DFT results

formula & symmetry & method & result & experiment \\
\hline
breithauptite (nickel monoantimonide) & P6$_3$/mmc & GGA-PBE & cell length a 3.970 Å; c-axis length 5.167 Å; mass density 8.498 g/cm3; avg. NN distance r$_{NN}$ 2.607 Å; shortest interatomic contact 2.583 Å & a = 3.948, c = 5.15 Å (NiAs type), density = 8.639 g/cm³ (breithauptite, X-ray density) \\
In2AlGaS6 & R3 & GGA-PBEsol & cell length a 6.331 Å; c-axis length 16.92 Å & - \\